Simulation summary

* GaSe multilayer of 4 layers stacked AbbA-CaaC-AccA-CbbC, sites lettered from the bottom, anions in capitals: LDA (remark: not checked against measurements) valence-band maximum (VBM) vs. vacuum above the slab -5.359 eV, conduction band minimum relative to the top vacuum level -4.147 eV
* bilayer of PtSSe (Se-Pt-S from the bottom) on PtSSe (S-Pt-Se from the bottom) in AbC BcA stacking, sites lettered from the bottom, anions in capitals: rev-vdW-DF2 with spin-orbit coupling (remark: not checked against measurements) valence band edge vs. the vacuum level above the top surface (at 0.25 of the way along Γ→K) -6.243 eV, layer-projected weight of the valence band maximum (VBM) on layer 1 from the bottom 50 %, layer-projected weight of the valence band maximum (VBM) on layer 2 from the bottom 50 %, CBM at 0.79 of Γ→K vs. vacuum (top surface) -5.257 eV, fraction of the CBM state localized on layer 1 from the bottom 50 %, fraction of the CBM state localized on layer 2 from the bottom 50 %
* van der Waals heterobilayer of ZnCl2 (CdI2 structure) on PtS2, antiparallel, in AbC AcB stacking, sites lettered from the bottom, anions in capitals, strained to a common lattice: rev-vdW-DF2 with spin-orbit coupling (remark: not checked against measurements) valence band edge vs. the vacuum level above the top surface (at 0.33 of the way along Γ→K) -6.237 eV, layer-projected weight of the valence band maximum (VBM) on layer 1 from the bottom 96 %, layer-projected weight of the valence band maximum (VBM) on layer 2 from the bottom 4 %, conduction band minimum (CBM) relative to the top-side vacuum level, at 0.46 of the way from Γ to M -4.580 eV, fraction of the CBM state localized on layer 1 from the bottom 98 %, fraction of the CBM state localized on layer 2 from the bottom 2 %
* bilayer of BiTeCl (Cl-Bi-Te from the bottom) on BiTeCl (Te-Bi-Cl from the bottom) in AbC AbC stacking, sites lettered from the bottom, anions in capitals: HSE06 on r2SCAN+rVV10 geometries (remark: not checked against measurements) valence band edge vs. the vacuum level above the top surface (at 0.20 of the way along Γ→K) -6.315 eV, layer-projected weight of the valence band maximum (VBM) on layer 1 from the bottom 50 %, layer-projected weight of the valence band maximum (VBM) on layer 2 from the bottom 50 %, conduction band minimum at Γ relative to the top vacuum level -3.947 eV, fraction of the CBM state localized on layer 1 from the bottom 50 %, fraction of the CBM state localized on layer 2 from the bottom 50 %
* a parallel bilayer of CdI2-type CaCl2 in AbC BcA stacking, sites lettered from the bottom, anions in capitals: optB86b-vdW (remark: not checked against measurements) valence-band maximum (VBM) vs. vacuum above the slab -8.145 eV, conduction band minimum relative to the top vacuum level -2.675 eV
* an SnS-type monolayer of SiGeSeTe (Si and Se above, Ge and Te below), relaxed from a polar start: GGA-PBEsol (remark: not checked against measurements; another form is lower than the polar one) valence-band maximum (VBM) vs. vacuum above the slab -4.291 eV, conduction band minimum relative to the top vacuum level -3.769 eV
* a parallel bilayer of CdI2-type ZnBr2 in AbC BcA stacking, sites lettered from the bottom, anions in capitals: LDA (remark: not checked against measurements) valence-band maximum (VBM) vs. vacuum above the slab -6.991 eV, conduction band minimum relative to the top vacuum level -3.864 eV
* HfSSe stacked AbC AcB on a SnS2 layer, its Se side down and S side up (Se-Hf-S), sites lettered from the bottom, anions in capitals, strained to a common lattice: rev-vdW-DF2 with spin-orbit coupling (remark: not checked against measurements) VBM at Γ relative to the vacuum level above -5.762 eV, layer-projected weight of the valence band maximum (VBM) on layer 1 from the bottom 0.00 %, layer-projected weight of the valence band maximum (VBM) on layer 2 from the bottom 100 %, conduction band minimum at M relative to the top vacuum level -5.374 eV, fraction of the CBM state localized on layer 1 from the bottom 64 %, fraction of the CBM state localized on layer 2 from the bottom 36 %
* two-layer slab of CdI2-type CaBr2 stacked parallel as AbC AbC, sites lettered from the bottom, anions in capitals: r2SCAN+rVV10 (remark: not checked against measurements) VBM vs. upper vacuum level (at 0.22 of Γ→M) -7.807 eV, layer-projected weight of the valence band maximum (VBM) on layer 1 from the bottom 50 %, layer-projected weight of the valence band maximum (VBM) on layer 2 from the bottom 50 %, conduction band minimum at M relative to the top vacuum level -2.530 eV, fraction of the CBM state localized on layer 1 from the bottom 50 %, fraction of the CBM state localized on layer 2 from the bottom 50 %
* bilayer of GaSe-type GaInS2 (S-In-Ga-S from the bottom) on SnS2 in AbC BaaB stacking, sites lettered from the bottom, anions in capitals, strained to a common lattice: rev-vdW-DF2 with spin-orbit coupling (remark: not checked against measurements) valence band edge vs. the vacuum level above the top surface (at 0.28 of the way along Γ→K) -6.262 eV, layer-projected weight of the valence band maximum (VBM) on layer 1 from the bottom 18 %, layer-projected weight of the valence band maximum (VBM) on layer 2 from the bottom 82 %, conduction band minimum at M relative to the top vacuum level -5.173 eV, fraction of the CBM state localized on layer 1 from the bottom 98 %, fraction of the CBM state localized on layer 2 from the bottom 2 %
* bilayer of GaSe-type GaInSe2 (Se-Ga-In-Se from the bottom) on SnSe2 in AbC BaaB stacking, sites lettered from the bottom, anions in capitals, strained to a common lattice: r2SCAN+rVV10 (remark: not checked against measurements) valence band edge vs. the vacuum level above the top surface (at 0.25 of the way along Γ→K) -6.246 eV, layer-projected weight of the valence band maximum (VBM) on layer 1 from the bottom 14 %, layer-projected weight of the valence band maximum (VBM) on layer 2 from the bottom 86 %, conduction band minimum at M relative to the top vacuum level -5.581 eV, fraction of the CBM state localized on layer 1 from the bottom 99 %, fraction of the CBM state localized on layer 2 from the bottom 1 %
* antiparallel bilayer of H-WTe2 on PtS2 in AbC BaB stacking, sites lettered from the bottom, anions in capitals, strained to a common lattice: LDA (remark: not checked against measurements) valence-band maximum (VBM) vs. vacuum above the slab -4.993 eV, conduction band minimum relative to the top vacuum level -4.498 eV
* monolayer SnSSe on monolayer SnSe2, Se-Sn-S from the bottom, in AbC BcA stacking, sites lettered from the bottom, anions in capitals, strained to a common lattice: HSE06 on r2SCAN+rVV10 geometries (remark: not checked against measurements) VBM vs. upper vacuum level (at 0.24 of Γ→M) -6.747 eV, layer-projected weight of the valence band maximum (VBM) on layer 1 from the bottom 97 %, layer-projected weight of the valence band maximum (VBM) on layer 2 from the bottom 3 %, conduction band minimum at M relative to the top vacuum level -5.508 eV, fraction of the CBM state localized on layer 1 from the bottom 60 %, fraction of the CBM state localized on layer 2 from the bottom 40 %
* van der Waals heterobilayer of ZnCl2 (CdI2 structure) on HfS2, antiparallel, in AbC AcB stacking, sites lettered from the bottom, anions in capitals, strained to a common lattice: HSE06 on r2SCAN+rVV10 geometries (remark: not checked against measurements) VBM at Γ relative to the vacuum level above -6.875 eV, layer-projected weight of the valence band maximum (VBM) on layer 1 from the bottom 100 %, layer-projected weight of the valence band maximum (VBM) on layer 2 from the bottom 0.00 %, conduction band minimum at M relative to the top vacuum level -4.930 eV, fraction of the CBM state localized on layer 1 from the bottom 100 %, fraction of the CBM state localized on layer 2 from the bottom 0.00 %
* bilayer MoSSe with the Se–Se interface (S–Mo–Se/Se–Mo–S) and AbA BcB stacking, at -4% biaxial strain, sites lettered from the bottom, anions in capitals: rev-vdW-DF2 (remark: not checked against measurements) valence-band maximum (VBM) vs. vacuum above the slab -6.102 eV, conduction band minimum relative to the top vacuum level -4.865 eV
* bilayer of GaSe-type GaInSe2 (Se-Ga-In-Se from the bottom) in AbbA CaaC stacking, sites lettered from the bottom, anions in capitals: HSE06 on r2SCAN+rVV10 geometries (remark: not checked against measurements) VBM vs. upper vacuum level (at 0.17 of Γ→M) -6.318 eV, layer-projected weight of the valence band maximum (VBM) on layer 1 from the bottom 35 %, layer-projected weight of the valence band maximum (VBM) on layer 2 from the bottom 65 %, conduction band minimum at Γ relative to the top vacuum level -4.462 eV, fraction of the CBM state localized on layer 1 from the bottom 71 %, fraction of the CBM state localized on layer 2 from the bottom 29 %
* monolayer ZrSSe on monolayer PtSe2, S-Zr-Se from the bottom, in AbC BcA stacking, sites lettered from the bottom, anions in capitals, strained to a common lattice: LDA (remark: not checked against measurements) valence-band maximum (VBM) vs. vacuum above the slab -5.967 eV, conduction band minimum relative to the top vacuum level -5.463 eV
* a bilayer of GaSe-type Ga2SeTe (Se-Ga-Ga-Te from the bottom) in AbbA CaaC stacking, sites lettered from the bottom, anions in capitals: r2SCAN+rVV10 (remark: not checked against measurements) VBM at Γ relative to the vacuum level above -5.019 eV, layer-projected weight of the valence band maximum (VBM) on layer 1 from the bottom 100 %, layer-projected weight of the valence band maximum (VBM) on layer 2 from the bottom 0.00 %, conduction band minimum at Γ relative to the top vacuum level -3.689 eV, fraction of the CBM state localized on layer 1 from the bottom 18 %, fraction of the CBM state localized on layer 2 from the bottom 82 %